rev-vdW-DF2 run on solid Ce(C13H32N3Si2)(hmds)2 (C13H32N3Si2 has SMILES CC(C)N=C([N-]C(C)C)N([Si](C)(C)C)[Si](C)(C)C), molecular crystal, space group P21/c, 4 formula units per primitive cell finished: mean distance between bonded cerium and nitrogen atoms = 2.434 Å, closest intermolecular C···H contact = 2.74 Å, shortest intermolecular H···H distance = 2.21 Å, shortest intermolecular C···C distance = 3.67 Å